First-principles data

HSE gives near-interface N vacancy in Si<sub>2</sub>N<sub>2</sub>O/Si(001) (4.6 Å into the amorphous Si2N2O from interface 2, at a site bonded to 3 Si) (remark: one site in one model; one charge is only metastable; this method missed its lab check; includes rebonding) a mass-weighted displacement ΔQ between the charge states (+1/-1) of 13.6 amu^½ Å.
HISS predicts that a vacancy–vacancy defect pair (V<sub>Ga</sub>–V<sub>N</sub>) in GaN (net spin 2 μB at charge +2 and 1 μB at charge +1) has a mass-weighted displacement ΔQ between the charge states (+2/+1) of 1.87 amu^½ Å and a largest displacement of an atom between the charge states (+2/+1) of 0.13 Å.
HISS gives a N vacancy (V<sub>N</sub>) in AlN (net spin 0 μB at charge +3 and 1 μB at charge +2) a mass-weighted displacement ΔQ between the charge states (+3/+2) of 2.43 amu^½ Å and a largest displacement of an atom between the charge states (+3/+2) of 0.24 Å.
HSE gives interstitial H near the interface of amorphous Al2O3 on amorphous InGa3Zn2O8 (4.0 Å into the amorphous InGa3Zn2O8 from interface 1, bonded to 1 O at charge +1, bonded to 1 Ga + 1 Zn at charge -1) (remark: one site in one model; one charge is only metastable; includes a wider rearrangement of the stack; this method missed its lab check; includes rebonding) a mass-weighted displacement ΔQ between the charge states (+1/0) of 16.3 amu^½ Å.
HSE predicts that Zr in an interstitial position (Zr<sub>i</sub>) in Si (net spin 2 μB at charge +2 and 3 μB at charge +1) (remark: the spin is unsure) has a mass-weighted displacement ΔQ between the charge states (+2/+1) of 0.92 amu^½ Å and a largest displacement of an atom between the charge states (+2/+1) of 0.06 Å.
HISS gives substitutional Ni (Ni<sub>C</sub>) in diamond (C) (net spin 0 μB at charge +2 and 1 μB at charge +1) a mass-weighted displacement ΔQ between the charge states (+2/+1) of 1.10 amu^½ Å and a largest displacement of an atom between the charge states (+2/+1) of 0.12 Å.
HSE gives a Re substitutional on Si (Re<sub>Si</sub>) in α-quartz SiO<sub>2</sub> (net spin 4 μB at charge -1 and 3 μB at charge -2, in a metastable form at charge -2) (remark: the spin is unsure) a mass-weighted displacement ΔQ between the charge states (-1/-2) of 10.80 amu^½ Å and a largest displacement of an atom between the charge states (-1/-2) of 0.86 Å.
r²SCAN gives a N–H defect pair (N<sub>O</sub>–H<sub>i</sub>) in monoclinic HfO<sub>2</sub> (on the O site with 3 Hf neighbours at a mean 2.08 Å, net spin 1 μB at charge +3 and 0 μB at charge +2, in a metastable form at charge +2) (remark: one charge is never the lowest (negative U); it has rearranged away from the named sites; the pair isn't bound at some charges) a mass-weighted displacement ΔQ between the charge states (+3/+2) of 4.75 amu^½ Å and a largest displacement of an atom between the charge states (+3/+2) of 0.45 Å.
DD-r2SCAN gives a Co substitutional on B (Co<sub>B</sub>) in zinc-blende BAs (net spin 2 μB at charge 0 and 3 μB at charge -1) a mass-weighted displacement ΔQ between the charge states (0/-1) of 1.16 amu^½ Å and a largest displacement of an atom between the charge states (0/-1) of 0.05 Å.
HISS predicts that Au in an interstitial position (Au<sub>i</sub>) in 4H-SiC (net spin 1 μB at charge +2 and 0 μB at charge +1, in a metastable form at charge +1) has a mass-weighted displacement ΔQ between the charge states (+2/+1) of 1.37 amu^½ Å and a largest displacement of an atom between the charge states (+2/+1) of 0.09 Å.
HSE gives a near-interface oxygen vacancy at SiO<sub>2</sub>/4H-SiC(11-20) (3.9 Å into the amorphous SiO2 from interface 1, at a site bonded to 2 Si) (remark: one site in one model; one charge is only metastable; not converged with the cell's size; this method missed its lab check; includes rebonding) a mass-weighted displacement ΔQ between the charge states (+2/0) of 10.2 amu^½ Å.
r²SCAN gives an Os substitutional on Zr (Os<sub>Zr</sub>) in m-ZrO<sub>2</sub> (net spin 0 μB at charge -2 and 1 μB at charge -3, in a metastable form at charge -2) (remark: a lower electronic state was found; one charge is never the lowest (negative U)) a mass-weighted displacement ΔQ between the charge states (-2/-3) of 1.89 amu^½ Å and a largest displacement of an atom between the charge states (-2/-3) of 0.19 Å.
HSE predicts that an O vacancy near the interface of SiO2 on Si0.75Ge0.25(001) strained to Si (2.1 Å into the amorphous SiO2 from interface 2, at a site bonded to 2 Si) (remark: one site in one model; one charge is only metastable; this method missed its lab check; includes rebonding) has a mass-weighted displacement ΔQ between the charge states (+2/0) of 21.1 amu^½ Å.
HSE gives a near-interface oxygen vacancy at the Al<sub>2</sub>O<sub>3</sub>/In<sub>0.5</sub>Ga<sub>0.5</sub>As(001) interface with cation termination (3.3 Å into the amorphous Al2O3 from interface 2, the lower cation-terminated (001) face of In0.5Ga0.5As against Al2O3, at a site bonded to 3 Al) (remark: one site in one model; a metastable level; this method missed its lab check; includes rebonding) a mass-weighted displacement ΔQ between the charge states (+1/0) of 7.9 amu^½ Å.
HISS gives a Nb substitutional on Si (Nb<sub>Si</sub>) in β-Si<sub>3</sub>N<sub>4</sub> (net spin 2 μB at charge -1 and 1 μB at charge -2) a mass-weighted displacement ΔQ between the charge states (-1/-2) of 2.13 amu^½ Å and a largest displacement of an atom between the charge states (-1/-2) of 0.16 Å.
HSE gives Mg on Hf's site in HfZrO4 in Pc (net spin 0 μB at charge 0 and 1 μB at charge -1) (remark: the same atoms are lower as another defect; one charge is never the lowest (negative U)) a mass-weighted displacement ΔQ between the charge states (0/-1) of 5.66 amu^½ Å and a largest displacement of an atom between the charge states (0/-1) of 0.97 Å.
HISS predicts that Sb on Ge's site next to a vacancy of Ge in diamond-cubic Ge in Fd-3m (net spin 2 μB at charge -1 and 1 μB at charge -2) (remark: the spin is unsure) has a mass-weighted displacement ΔQ between the charge states (-1/-2) of 2.71 amu^½ Å and a largest displacement of an atom between the charge states (-1/-2) of 0.13 Å.
r²SCAN predicts that a Mn substitutional on Ga (Mn<sub>Ga</sub>) in InGaZnO<sub>4</sub> in P2/m, #10 (with its cations ordered, net spin 2 μB at charge +2 and 3 μB at charge +1) (remark: one charge would lose its carrier to a band) has a mass-weighted displacement ΔQ between the charge states (+2/+1) of 2.35 amu^½ Å and a largest displacement of an atom between the charge states (+2/+1) of 0.15 Å.
HSE gives an O vacancy near the interface of SiO2 on Si(001) under 1.5% biaxial tension (2.7 Å into the amorphous SiO2 from interface 1, at a site bonded to 2 Si) (remark: one site in one model; one charge is only metastable; not converged with the cell's size; this method missed its lab check; includes rebonding) a mass-weighted displacement ΔQ between the charge states (+2/+1) of 5.1 amu^½ Å.
DD-r2SCAN predicts that a Mn substitutional on La (Mn<sub>La</sub>) in A-type La<sub>2</sub>O<sub>3</sub> (net spin 2 μB at charge +4 and 1 μB at charge +3) (remark: the spin is unsure; may be a broken-symmetry spin state) has a mass-weighted displacement ΔQ between the charge states (+4/+3) of 4.14 amu^½ Å and a largest displacement of an atom between the charge states (+4/+3) of 0.30 Å.
HSE predicts that N in an interstitial position (N<sub>i</sub>) in ZnO (net spin 1 μB at charge +2 and 2 μB at charge +1, in a metastable form at charge +2) (remark: one charge is never the lowest (negative U)) has a mass-weighted displacement ΔQ between the charge states (+2/+1) of 3.98 amu^½ Å and a largest displacement of an atom between the charge states (+2/+1) of 0.29 Å.
HSE predicts that a native O interstitial (O<sub>i</sub>) in cubic In<sub>2</sub>O<sub>3</sub> (net spin 0 μB at charge +2 and 1 μB at charge +1, in a metastable form at charge +2) has a mass-weighted displacement ΔQ between the charge states (+2/+1) of 6.46 amu^½ Å and a largest displacement of an atom between the charge states (+2/+1) of 0.97 Å.
HSE gives an O vacancy near an interface of the HfO<sub>2</sub>/SiO<sub>2</sub>/Si(001) stack (0.2 Å into the Si from interface 4, the lower (001) face of Si against SiO2, at a site bonded to 2 Si) (remark: one site in one model; one charge is only metastable; this method missed its lab check; includes rebonding) a mass-weighted displacement ΔQ between the charge states (0/-2) of 12.6 amu^½ Å.
DD-r2SCAN predicts that a Ga substitutional on Al (Ga<sub>Al</sub>) in α-Al<sub>2</sub>O<sub>3</sub> in R-3c, #167 (net spin 0 μB at charge 0 and 1 μB at charge -1) (remark: one charge is never the lowest (negative U)) has a mass-weighted displacement ΔQ between the charge states (0/-1) of 2.45 amu^½ Å and a largest displacement of an atom between the charge states (0/-1) of 0.20 Å.
HSE gives interstitial H near the interface of HfO2 on In-terminated InP(001) (1.5 Å into the InP from interface 2, the lower cation-terminated (001) face of InP against HfO2, bonded to 1 P at charge +1, bonded to 1 P at charge -1) (remark: one site in one model; one charge is only metastable; this method missed its lab check; includes rebonding) a mass-weighted displacement ΔQ between the charge states (+1/-1) of 13.0 amu^½ Å.
HSE gives interstitial O atom in the vicinity of the a-Al<sub>2</sub>O<sub>3</sub>/a-InGaZnO<sub>4</sub> interface (1.5 Å into the amorphous InGaZnO4 from interface 1, bonded to 1 O at charge +2, bonded to 1 Al + 1 Ga at charge -2) (remark: one site in one model; a metastable level; the glass itself may hold the carrier; includes a wider rearrangement of the stack; not converged with the cell's size; its depth differs with its charge; this method missed its lab check; includes rebonding) a mass-weighted displacement ΔQ between the charge states (0/-1) of 29.7 amu^½ Å.
DD-r2SCAN predicts that a C–vacancy defect pair (C<sub>Si</sub>–V<sub>Si</sub>) in zinc-blende SiGe (an ordered alloy, net spin 1 μB at charge +1 and 0 μB at charge 0) (remark: the same atoms are lower as another defect; the spin is unsure; may be a broken-symmetry spin state) has a mass-weighted displacement ΔQ between the charge states (+1/0) of 1.64 amu^½ Å and a largest displacement of an atom between the charge states (+1/0) of 0.10 Å.
HISS gives a Cr substitutional on Ga (Cr<sub>Ga</sub>) in GaAs (net spin 2 μB at charge +1 and 3 μB at charge 0) (remark: may be a broken-symmetry spin state) a mass-weighted displacement ΔQ between the charge states (+1/0) of 2.52 amu^½ Å and a largest displacement of an atom between the charge states (+1/0) of 0.13 Å.
HSE predicts that near-interfacial V_O in an amorphous ZrO<sub>2</sub>/Al<sub>2</sub>O<sub>3</sub> bilayer, both layers amorphous (2.0 Å into the amorphous Al2O3 from interface 2, at a site bonded to 3 Al + 1 Zr) (remark: one site in one model; includes a wider rearrangement of the stack; not converged with the cell's size; a lower structure may be missing; this method missed its lab check; includes rebonding) has a mass-weighted displacement ΔQ between the charge states (+2/0) of 18.4 amu^½ Å.
DD-r2SCAN predicts that Te on O's site in β-Ga2O3 in C2/m (on the O site with 3 Ga neighbours at a mean 1.91 Å, net spin 1 μB at charge +3 and 0 μB at charge +2) (remark: one charge is never the lowest (negative U)) has a mass-weighted displacement ΔQ between the charge states (+3/+2) of 4.41 amu^½ Å and a largest displacement of an atom between the charge states (+3/+2) of 0.34 Å.
HSE gives interstitial H atom in the vicinity of the a-Al<sub>2</sub>O<sub>3</sub>/a-In<sub>3</sub>GaZn<sub>2</sub>O<sub>8</sub> interface (2.5 Å into the amorphous In3GaZn2O8 from interface 1, bonded to 1 O at charge +1, bonded to 1 O at charge -1) (remark: one site in one model; one charge is only metastable; the glass itself may hold the carrier; the H stays a proton, with its electrons on the stack's own atoms; this method missed its lab check; includes rebonding) a mass-weighted displacement ΔQ between the charge states (+1/-1) of 14.1 amu^½ Å.
HSE gives an O vacancy near the interface of Al2O3 on GaN(0001) (4.8 Å into the amorphous Al2O3 from interface 1, the Ga face, (0001), of GaN against Al2O3, at a site bonded to 3 Al) (remark: one site in one model; a lower structure may be missing; this method missed its lab check; includes rebonding) a mass-weighted displacement ΔQ between the charge states (+2/0) of 16.9 amu^½ Å.